{"compound": "gamma-ZrH", "space_group": "P42/mmc", "method": "optB88-vdW//rev-vdW-DF2", "remark": "not checked against measurements", "heat of formation at 298 K from solid zirconium and H2 gas at 1 bar, with harmonic phonons [eV per atom]": -0.424}
{"compound": "α-B2O3", "space_group": "P3121, trigonal", "method": "r²SCAN+rVV10//rev-vdW-DF2", "remark": "not checked against measurements; has imaginary modes", "ΔfH at T = 298 K, harmonic, referenced to α-B + O2(g) at p(O2) = 1 bar [eV per atom]": -2.537}
{"compound": "TiP-type ZrP", "method": "rev-vdW-DF2", "remark": "not checked against measurements", "formation enthalpy at 298 K including harmonic vibrational contributions, with solid Zr and black phosphorus as reference states [eV per atom]": -1.458}
{"compound": "B2 RuAl", "space_group": "Pm-3m", "method": "rev-vdW-DF2", "harmonic formation enthalpy at 298 K [eV per atom]": -0.626}